First-principles data

Crystal & Space group & Case & Functional & Remark & Formation energy [eV] \\
\hline
Cs₄AuBr₃ & Cmmm & neutral Au vacancy, relative to the pure elements, supercell of 32 atoms & SevenNet-0 (machine-learned potential) & - & -0.76 \\
TaNiSi & Pnma & neutral Si-on-Ni antisite, 24-atom cell, from the pure elements & DFT-LDA & doubtful: it includes the strain energy of another functional's geometry & 1.06 \\